With r²SCAN, we obtain for orthorhombic Ba3Ti2SnO9 (space group Cmm2) (+2.4% [010] uniaxial strain, lateral dimensions fixed) an average nearest-neighbor distance of 2.132 Å, a shortest center-to-vertex distance in the O coordination polyhedron of 1.827 Å and a longest O bond length in the first coordination shell of 2.100 Å.

With DFT-LDA, we obtain for SmPd2Ga2 (space group I4/mmm) (+2% biaxial strain in the (110) plane, other dimensions held) an average nearest-neighbor distance of 2.633 Å, a shortest center-to-vertex distance in the Pd coordination polyhedron of 2.502 Å and a longest Pd bond length in the first coordination shell of 2.502 Å.

Calculations on rhombohedral La2Ag4CdGa (space group R-3m) with DFT-LDA (remark: doubtful) yield an average nearest-neighbor distance of 2.885 Å.

Calculations on orthorhombic TiSi2O6 (space group C222) (strained +1.5% in shear between [001] and [100]) with GGA-PBE yield an average nearest-neighbor distance of 1.658 Å, a shortest center-to-vertex distance in the Ti coordination polyhedron of 1.814 Å and a longest Ti bond length in the first coordination shell of 1.818 Å.

With GGA-PBE, we obtain for a sheet of ZrTiSb2Br2 an average nearest-neighbor distance of 2.723 Å, a thickness between the outermost atoms of 4.045 Å, an a of 3.316 Å, a b-axis length of 6.808 Å and a mean distance d_avg of the 3 nearest atoms from the Sb site of 2.926 Å.

With r²SCAN, we obtain for monoclinic Hf2CN (space group Pm) (strained +3.6% in shear between [001] and [100]) an average nearest-neighbor distance of 2.249 Å, a shortest center-to-vertex distance in the C coordination polyhedron of 2.233 Å and a longest C bond length in the first coordination shell of 2.356 Å.

With r²SCAN, we obtain for monoclinic SnWO5 (space group Pm) (+2.25% (010) biaxial strain, out-of-plane dimension fixed) an average nearest-neighbor distance of 1.898 Å, a shortest center-to-vertex distance in the W coordination polyhedron of 1.811 Å and a longest W bond length in the first coordination shell of 2.085 Å.

Calculations on trigonal NbTa2 (space group P-3m1) (cell parameters taken from NbMo2) with GGA-PBEsol yield an average nearest-neighbor distance of 2.693 Å and a mean distance d_avg of the 12 nearest atoms from the Ta site of 2.870 Å.